Within revPBE+D3(BJ), Al2InGaSb4 (P-42m, No. 111) (remark: doubtful: it includes the strain energy of another functional's geometry) is found to have an E_mix (ref. Al3InSb4 and InGa3Sb4, both P-43m) of 1.872 meV/atom.